{"compound": "Ti8W56Zn", "space_group": "R3m", "system": "non-spin-polarized", "method": "r²SCAN", "density [g/cm³]": 17.31, "cohesive energy [eV/atom]": 7.40, "states at Fermi level [per eV per atom]": 0.44}
{"compound": "Zr3Cu4Ga4", "space_group": "Immm", "method": "r²SCAN", "density [g/cm³]": 7.72, "energy above competing phases [meV/atom]": -10, "cohesive energy [eV/atom]": 4.48, "states at Fermi level [per eV per atom]": 0.31}
{"compound": "SnTaO3", "space_group": "C2", "method": "r²SCAN", "density [g/cm³]": 6.91, "energy above competing phases [meV/atom]": 108, "cohesive energy [eV/atom]": 6.31}
{"compound": "AgCrP2Se6", "space_group": "C2/c", "method": "r2SCAN+rVV10", "density [g/cm³]": 4.96, "energy above competing phases [meV/atom]": -42, "cohesive energy [eV/atom]": 3.38}
{"compound": "Ba5CrN5", "space_group": "C2/m", "method": "r²SCAN", "density [g/cm³]": 4.90, "cohesive energy [eV/atom]": 4.35}
{"compound": "Ca2Pt8P", "space_group": "Amm2", "method": "r²SCAN", "density [g/cm³]": 14.03, "energy above competing phases [meV/atom]": -28, "cohesive energy [eV/atom]": 5.59, "states at Fermi level [per eV per atom]": 0.39}
{"compound": "LiMnO(PO4)", "space_group": "P-1", "method": "r2SCAN+U", "density [g/cm³]": 3.61, "energy above competing phases [meV/atom]": 18}
{"compound": "SrGe2", "space_group": "P-3m1", "method": "r2SCAN+rVV10", "density [g/cm³]": 5.16, "energy above competing phases [meV/atom]": -51, "cohesive energy [eV/atom]": 3.95, "states at Fermi level [per eV per atom]": 0.10}